Compound  Space group  System  Theory  Remark  Result
GeSc2SeTe3  Imm2  -0.75% biaxial strain in the (100) plane  DFT-PBEsol  -  strain energy 1.538 meV per atom; average in-plane stress (σxx + σyy)/2 (tensile > 0) -1.155 GPa
Mo4SSe7  Pm  -2.4% uniaxial strain along [100]  PET-MAD-S 1.6+D3(BJ) (machine-learned potential)  -  strain energy 6.079 meV per atom; uniaxial stress (tension positive) -4.039 GPa
Ti3V2N5  Immm  -1.5% uniaxial strain along [100], other dimensions held  PET-MAD-S 1.6 (machine-learned potential)  -  strain energy 3.064 meV per atom; uniaxial stress (tension positive) -7.276 GPa
SnGeO4  Cmmm  +3% biaxial strain in the (010) plane, other dimensions held  rigid-ion Morse (force field)  -  strain energy 37.56 meV per atom; average in-plane stress (σxx + σyy)/2 (tensile > 0) 17.44 GPa
Pb3SnTi2O9  Pmm2  +2.4% biaxial strain in the (010) plane  PET-OMat-S (machine-learned potential)  -  strain energy 5.155 meV per atom; average in-plane stress (σxx + σyy)/2 (tensile > 0) 2.238 GPa
TaTi3Si4  Pmmm  +1.5% uniaxial strain along [100]  PET-OMat-S (machine-learned potential)  -  strain energy 1.438 meV per atom; uniaxial stress (tension positive) 2.057 GPa
tetragonal LaOCl  -  -3% biaxial strain in the (001) plane  CHGNet 0.3.0+D3(BJ) (machine-learned potential)  -  strain energy 10.15 meV per atom; average in-plane stress (σxx + σyy)/2 (tensile > 0) -2.915 GPa
VMn  Pm-3m  -2% biaxial strain in the (001) plane  PET-OMat-S (machine-learned potential)  -  strain energy 15.40 meV per atom; average in-plane stress (σxx + σyy)/2 (tensile > 0) -10.71 GPa
Sc2InGaO6  P-3m1  -0.75% uniaxial strain along [0001]  DFT-PBE  -  strain energy 0.569 meV per atom; uniaxial stress (tension positive) -1.648 GPa
SnGeSiN4  Pm  +4.5% biaxial strain in the (100) plane, other dimensions held  PET-OMAD-S (machine-learned potential)  -  strain energy 59.93 meV per atom; average in-plane stress (σxx + σyy)/2 (tensile > 0) 15.15 GPa
MgCr2O4  I41/amd  +1% biaxial strain in the (001) plane  rigid-ion Morse (force field)  doubtful  strain energy 1.406 meV per atom; average in-plane stress (σxx + σyy)/2 (tensile > 0) 2.108 GPa
Mg3Zn2O5  C2/m  -0.8% biaxial strain in the (001) plane  DFT-PBE  -  strain energy 1.279 meV per atom; average in-plane stress (σxx + σyy)/2 (tensile > 0) -2.406 GPa
Cd4S3Te  P3m1  -3.6% biaxial strain in the (0001) plane  PET-MAD-S 1.6 (machine-learned potential)  -  strain energy 19.30 meV per atom; average in-plane stress (σxx + σyy)/2 (tensile > 0) -3.168 GPa
SnSSe  -  sheet, +6% biaxial strain in its plane  PET-MAD-S 1.6 (machine-learned potential)  -  strain energy 73.24 meV per atom; mean in-plane stress (σxx + σyy)/2 (negative in compression) 4.210 N/m
CoNiO2  P2/m  +2.4% biaxial strain in the (100) plane  PET-OMat-S (machine-learned potential)  doubtful  strain energy 10.24 meV per atom; average in-plane stress (σxx + σyy)/2 (tensile > 0) 6.917 GPa
CdCu2O3  P3m1  +0.8% biaxial strain in the (0001) plane  SevenNet-l3i5 (machine-learned potential)  -  strain energy 0.809 meV per atom; average in-plane stress (σxx + σyy)/2 (tensile > 0) 1.212 GPa